At the rev-vdW-DF2 level, the transition state for diffusion of F into the Al-terminated θ-CuAl2(001) surface (the most weakly bound atom of an adsorbed layer of 9.6 F atoms/nm² (7 per cell), with the others left on the surface, between its most stable site up to 2.15 Å deep and that 2.15 to 5 Å deep) (remark: the layer reconstructs the surface, and other reconstructions may be lower; a whole plane shifted sideways, so it may depend on the slab's size; the saddle leads to a state with a displaced host atom) shows a F–Al NN distance of 1.83 Å and an AIM atomic charge q_F of -1.02 e.